Calculated properties

With PET-OMat-S (machine-learned potential), we obtain for Pb8Mg2Te5SSe4 (Amm2) (remark: doubtful: the cell and its end members may not have kept one structure) a ΔE_mix vs. I4mm Pb₄MgS₃Se₂ and I4mm Pb₄MgTe₃Se₂ of 14.45 meV/atom.
Calculations on tetragonal Pb₄MgTe₂SSe₂ (I4mm, #107) with WC (remark: doubtful: it includes the strain energy of another functional's geometry) yield a ΔE_mix vs. I4mm Pb₄MgS₃Se₂ and I4mm Pb₄MgTe₃Se₂ of 34.47 meV/atom.